Calculated properties

We ran r2SCAN+rVV10 on CaAu5 (F-43m) (on the lattice of SrAu5) (remark: doubtful) and found that its electronic density of states near the Fermi level (within about 0.2 eV) is 0.323 states/eV per atom. When C2 Ge1 Pb5 (P3m1, trigonal) is calculated with HSE06, the electronic density of states near the Fermi level (within about 0.2 eV) is 0.296 states/eV per atom. We ran LDA on TiIrPt2 (P4/mmm) and found that its electronic density of states near the Fermi level (within about 0.2 eV) is 0.549 states/eV per atom and its average electron speed at the Fermi level is 4.201 10⁵ m/s. We ran PBEsol+SOC on TaAu (P4/mmm) and found that its electronic density of states near the Fermi level (within about 0.2 eV) is 0.707 states/eV per atom and its average electron speed at the Fermi level is 5.992 10⁵ m/s. We ran r2SCAN+rVV10 on MoRu4Co (R3) (-0.8% biaxial strain in the (0001) plane) and found that its electronic density of states near the Fermi level (within about 0.2 eV) is 1.159 states/eV per atom, its strain energy is 3.286 meV per atom and its mean biaxial stress (tension positive) is -5.119 GPa. We ran MS2 on the Y-Pd-Zn compound YPd$_{2}$Zn (Fm$\bar{3}$m, cubic) and found that its electronic density of states near the Fermi level (within about 0.2 eV) is 0.566 states/eV per atom and its average electron speed at the Fermi level is 6.635 10⁵ m/s. When CrFeSe2 (P-4m2) is calculated with r2SCAN+rVV10 (remark: not the ground state), the electronic density of states near the Fermi level (within about 0.2 eV) is 0.723 states/eV per atom, the average electron speed at the Fermi level is 2.722 10⁵ m/s, the spin polarization P close to the Fermi level is 5.00 % and the maximum local spin moment is 1.896 Bohr magnetons. We ran PBEsol on CaYSb (P4/nmm) (on the lattice of CaScSb) and found that its electronic density of states near the Fermi level (within about 0.2 eV) is 1.027 states/eV per atom, its free-carrier plasma energy averaged over all directions is 1.752 eV, its intraband plasma energy for polarisation parallel to the basal plane is 1.807 eV, its mean ρ$_{0}$ × λ over crystal directions is 32.46 10⁻¹⁶ Ω m² and its ρλ perpendicular to the c-axis is 30.00 10⁻¹⁶ Ω m². We ran LDA on the Li-Sc-Bi compound Li$_{3}$ScBi$_{2}$ (P$\bar{3}$m1, trigonal) (keeping the Li$_{3}$TbBi$_{2}$ lattice) and found that its electronic density of states near the Fermi level (within about 0.2 eV) is 0.177 states/eV per atom. We ran r2SCAN on the Ta-Hf-W-Mo compound TaHfWMo (P4mm, tetragonal) and found that its electronic density of states near the Fermi level (within about 0.2 eV) is 1.169 states/eV per atom, its average electron speed at the Fermi level is 4.854 10⁵ m/s, its free-carrier plasma energy averaged over all directions is 7.311 eV, its intraband plasma energy for polarisation parallel to the basal plane is 7.450 eV, its intraband plasma frequency ω$_{p}$ (E ∥ c) is 7.025 eV and its mean ρ$_{0}$ × λ over crystal directions is 5.522 10⁻¹⁶ Ω m². We ran SOGGA on zinc blende nickel mononitride (keeping the MnN lattice) and found that its electronic density of states near the Fermi level (within about 0.2 eV) is 0.839 states/eV per atom, its average electron speed at the Fermi level is 5.124 10⁵ m/s and its maximum local spin moment is 0.000 Bohr magnetons. When the Ti-Pd compound Ti$_{3}$Pd (I4/mmm, tetragonal) is calculated with HSE06, the electronic density of states near the Fermi level (within about 0.2 eV) is 1.077 states/eV per atom and the average electron speed at the Fermi level is 2.574 10⁵ m/s. We ran mBEEF on Pt3SSe2Te3 (P3m1) (remark: doubtful) and found that its electronic density of states near the Fermi level (within about 0.2 eV) is 0.314 states/eV per atom. When As1 Hg2 P1 Sr2 (P$\bar{6}$m2, hexagonal) is calculated with rSCAN, the electronic density of states near the Fermi level (within about 0.2 eV) is 0.426 states/eV per atom. When ZrTaNiSi3 (Amm2) is calculated with PBEsol, the electronic density of states near the Fermi level (within about 0.2 eV) is 0.518 states/eV per atom, the G$_{H}$ is 74.71 GPa, the polycrystalline Young's modulus (Hill) is 193.1 GPa, the Poisson's ratio (Voigt–Reuss–Hill average) is 0.293, the longitudinal sound speed in the polycrystalline material is 5.803 km/s and the polycrystalline shear wave velocity is 3.142 km/s. When the Fe-Ga compound Fe$_{5}$Ga (Cmmm, orthorhombic) (biaxially strained by +1.6% in the (001) plane, cell otherwise fixed) is calculated with WC, the electronic density of states near the Fermi level (within about 0.2 eV) is 0.832 states/eV per atom, the spin polarization P close to the Fermi level is -22.58 % and the maximum local spin moment is 2.397 Bohr magnetons. When HfCo2Ga (Fm-3m) is calculated with r2SCAN, the electronic density of states near the Fermi level (within about 0.2 eV) is 0.329 states/eV per atom, the average electron speed at the Fermi level is 4.467 10⁵ m/s, the spin polarization P close to the Fermi level is 75.87 % and the maximum local spin moment is 0.754 Bohr magnetons. We ran HSE06 on CaAu2AgZn2 (P-3m1) and found that its electronic density of states near the Fermi level (within about 0.2 eV) is 0.303 states/eV per atom. We ran HSE06 on the Zr-Mg compound Zr$_{3}$Mg$_{2}$ (R$\bar{3}$m, rhombohedral) and found that its electronic density of states near the Fermi level (within about 0.2 eV) is 0.942 states/eV per atom. We ran LDA on HfSn3Zr4N2 (Fmmm) (on the lattice of HfTi3Zr4N2) (remark: doubtful) and found that its electronic density of states near the Fermi level (within about 0.2 eV) is 0.507 states/eV per atom. We ran TASK on RbLiZnF6 (P312) (on the lattice of RbLiHgF6) (remark: doubtful: a missing or small moment may come from starting with too little spin, or none) and found that its electronic density of states near the Fermi level (within about 0.2 eV) is 1.313 states/eV per atom. We ran r2SCAN on the Zr-Co-Zn compound Zr$_{3}$CoZn$_{2}$ (P4/mmm, tetragonal) (remark: not the ground state; doubtful) and found that its electronic density of states near the Fermi level (within about 0.2 eV) is 0.567 states/eV per atom. We ran WC on gallium suboxide (Ga$_{2}$O) (P6$_{3}$mc, hexagonal) and found that its electronic density of states near the Fermi level (within about 0.2 eV) is 0.135 states/eV per atom. We ran r2SCAN on palladium monogermanide (PdGe) (P2$_{1}$3, cubic) (keeping the NiGe lattice) (remark: doubtful: the average over energy may be far from the value at the Fermi level itself, and can even change the other way) and found that its electronic density of states near the Fermi level (within about 0.2 eV) is 0.227 states/eV per atom.